Computed values

transition-state theory on HSE06-D3(BJ)//r2SCAN+rVV10 with a ωB97M-V cluster correction run on α-cristobalite SiO2(101) with 4.9 single silanols per nm², reaction Ta-O-H* + ZnEt2 → Ta-O-ZnEt* + C2H6 (next cycle's ligand exchange; following O-H* + TaCl5 → O-TaCl4* + HCl and then O-TaCl4* + H2O → O-TaCl3(OH)* + HCl and then O-TaCl3(OH)* + H2O → O-TaCl2(OH)2* + HCl and then O-TaCl2(OH)2* + H2O → O-TaCl(OH)3* + HCl and then O-TaCl(OH)3* + H2O → O-Ta(OH)4* + HCl; the grafted Ta is bonded to one O and one OH of the surface), 1.63 nm² cell (remark: r2SCAN+rVV10 missed its lab check on barriers) finished: log10 of the first-order rate constant in s⁻¹ for barrier crossing from the adsorbed state at 400 °C = 10.0